Calculations on the reaction In(CH3)3(g) → In(CH3)2* + CH3* (dissociative adsorption; In(CH3)2 goes to the Ge rest atom and CH3 to the Ge adatom) at an adatom and the nearest rest atom (bare Ge and bare Ge) on adatom-reconstructed clean Ge(111)-2×2 (surface cell area 1.66 nm²) with r2SCAN+rVV10 (remark: not checked against measurements) yield an adsorption energy before reaction (negative if bound) of -0.95 eV and a reaction energy (from the separated reactants to the product) of -1.80 eV. Calculations on the etch step *Ga + *OH + HCl(g) → *Ga-Cl + H2O(g) (HCl turning OH into H2O; once the site has reacted with 1 HCl) on bare β-Ga2O3(010) (1.37 nm² cell) with rev-vdW-DF2//r2SCAN+rVV10 (remark: not checked against measurements; the surface is metastable, as it has a lower form) yield an adsorption energy before reaction (negative if bound) of -0.26 eV, a reaction energy (from the separated reactants to the separated products) of 0.03 eV and a reaction energy (from the separated reactants to the adsorbed products, before desorption) of -1.20 eV. With PBEsol ΔSCF on r2SCAN+rVV10 geometries, we obtain for a W atom (in Cl3H3N2W; bonded to N and 3 Cl, and to N of the surface) of the adsorbed product of the step N-WCl4* + N2H4 → N-WCl3(NHNH2)* + HCl (earlier: WCl5 binds at N-H and loses Cl as HCl) on β-Si3N4(0001) surface with 6.0 NH2 and 6.0 NH groups per nm² (areal coverage of 0.67 per square nanometer) (remark: not checked against measurements; the product may have lower forms; about the mean of a spin-split line; less sure for a transition metal in a compound) a core-level W 4f7/2 binding-energy shift (relative to W bonded to 6 F in gaseous WF6) of -8.42 eV. Calculations on O_{Si} in c-Si (M_tot = 1 μ_B at q = +1, M_tot = 0 μ_B at q = 0) with HSE06 + one-dimensional multiphonon theory (remark: it has rearranged away from the named sites; a lower electronic state was found; one vibration describes it poorly; such values missed their lab check badly, and real capture can be far faster) yield a direct multiphonon capture cross-section at 300 K (hole capture at charge 0) of 8.5e-17 cm², a direct multiphonon capture cross-section at 150 K (hole capture at charge 0) of 2.6e-18 cm², a direct multiphonon capture cross-section at 450 K (hole capture at charge 0) of 2.3e-16 cm², a direct multiphonon capture coefficient at 300 K (hole capture at charge 0) of 1.3e-09 cm³/s and an activation energy of the capture cross-section near 300 K (hole capture at charge 0) of 0.08 eV. With RPBE on r2SCAN geometries, we obtain for tantalum diffusing by the vacancy mechanism in TiSi [Pnma] (on the Ti site, paired with a V_Ti, axes b < c < a, rich limits from the pure elements or spontaneous vacancy formation, competing phases ignored) (remark: the same calculation in r2SCAN missed its lab check; diffusion in real samples may be far faster) an activation energy of diffusion with equilibrium vacancies (Ti-rich) of 6.77 eV and an activation energy of diffusion with equilibrium vacancies (Si-rich) of 5.29 eV. Calculations on an added As atom (bonded to 3 As at 2.46 to 2.48 Å; 8.1 Å into the In0.5Ga0.5As from the interface) at As on Ga's site with added H (charge +1; 8.8 Å into the In0.5Ga0.5As from the interface) in a stack of Al2O3/As-terminated In0.5Ga0.5As(001) with r2SCAN ΔSCF on HSE06 geometries (remark: atoms' shifts narrowly missed their lab check; one small model of the interface; the alloy is an ordered stand-in) yield a core-level As 3d binding-energy shift (relative to the mean line inside the In0.5Ga0.5As without the defect) of 1.33 eV. With PBEsol, we obtain for the band of the antisymmetric deformation of CH3 bonded to O (6 modes per cell) at the reacting site before the step O-H* + O-Hf(OMe)3* → (O)2Hf(OMe)2* + MeOH (earlier: Hf(OMe)4 monomer binds at O-H and loses OMe as MeOH) on amorphous SiO2 with a surface OH density of 4.1 nm⁻² (1.5 nm² supercell) (remark: not checked against measurements; one small patch, and a learned potential made the glass; rough, from few k-points) an infrared intensity (per cell, summed over both in-plane directions) of 29 km/mol. Calculations on CHOH adsorbed on Ru(0001) with a precoverage of 5.9 CH3 nm⁻² (1.02 nm² surface supercell) with RPBE//rev-vdW-DF2 (remark: the same calculation in rev-vdW-DF2 missed its lab check on clean surfaces; an adsorbed state may be short-lived) yield a formation energy (against CH4(g), H2O(g) and H2(g)) of 2.46 eV and a change in adsorption energy from the clean surface (positive if weaker) of 0.48 eV. With PBEsol (partly with r2SCAN force constants) + T-matrix and Boltzmann transport, we obtain for O on Sb's site in AlSb [F-43m] (charge +1, O relaxed off the site, no free-carrier scattering, 1e20 defects/cm³) (remark: the same calculation in r2SCAN missed its lab check on dopants that give free carriers; the defect's scattering is probably a little low) a lattice thermal conductivity at 300 K (with only the defect's force-constant change) of 10.4 W/(m K). With HSE06, we obtain for S on As's site next to a vacancy of As in zinc-blende GaAs [F-43m] (net spin 0 μB at charge +2 and 1 μB at charge +1) (remark: one charge is never the lowest (negative U); the pair isn't bound at some charges) a mass-weighted displacement ΔQ between the charge states (+2/+1) of 8.86 amu^½ Å and a largest displacement of an atom between the charge states (+2/+1) of 0.79 Å. Calculations on a C atom (bonded to 3 H and O) of intact adsorbed MeOH on amorphous HfO2 with 6.7 F per nm² (coverage 0.84 per nm²) with HSE06 ΔSCF on r2SCAN+rVV10 geometries (remark: its lab check passed, but had no case like this; one small patch, and a learned potential made the glass; the surface is metastable, as it has a lower form; a bond of the surface opens) yield a core-level C 1s binding energy (from the vacuum level of the adsorbate-free surface, calibrated to one measured line) of 292.73 eV. Calculations on chromium diffusing by the vacancy mechanism in ZrB2 [P6/mmm] (replacing zirconium, with a zirconium-site vacancy as its partner) with PBEsol on r2SCAN geometries yield a magnetic moment of Cr (at the transition state) of 0.66 μB.